First-principles data

Compound & Symmetry & Functional & g(E$_F$) [per eV per atom] \\
\hline
CuAu2Ga2 & Cmc21 & r²SCAN & 0.24 \\